Computed values

Q: What does r2SCAN with HSE06 band edges give for LaCu2 on GaN(0001) (remark: this method failed its lab check)?
A: The Ec − EF at the interface is 0.59 eV and the EF − Ev at the interface is 2.56 eV.

As measured, the interface of Si with SiO2 (amorphous) has a conduction band offset of 3.1 eV (SiO2's edge is the higher, film, zero-field barrier, internal photoemission). As measured, the interface of SiO2 with Si has a valence band offset of 4.43 eV (Si's edge is the higher, (100) face, ultrathin oxide, 850 C wet oxidation, XPS).
Task: estimate the r2SCAN with hybrid band edges, after melting in r2SCAN result for amorphous SiO2/Si (remark: this method failed its lab check).
Answer: conduction band offset (insulator minus the semiconductor) 3.492 eV and valence band offset (barrier for holes from the semiconductor into the insulator) 5.221 eV

Task: estimate the r2SCAN+rVV10 with HSE06 band edges result for the Ag(111)/monolayer MoSe2 contact (remark: this method failed a lab check: a barrier's change between two contacts, against spectra).
Answer: Ec − EF at the interface 0.438 eV and EF − Ev at the interface 1.367 eV

Q: What does r2SCAN with HSE06 band edges give for a Re/Ga2AsP(110) stack (remark: this method failed a lab check: a barrier's change between two contacts on one III–V crystal; this method failed a lab check: a barrier's change between two nitrides or other such compounds on Si or Ge)?
A: The Ec − EF at the interface is 0.93 eV and the EF − Ev at the interface is 0.88 eV.